Simulation summary

- TaNbCN (112̄0) surface in R3m, rhombohedral, 4.7 Å film: DFT (PBEsol) workfunction 4.19 eV
- PtSeTe in P3m1, trigonal, free-standing 2D crystal, 3 layers: optB88-vdW (remark: doubtful) workfunction 5.40 eV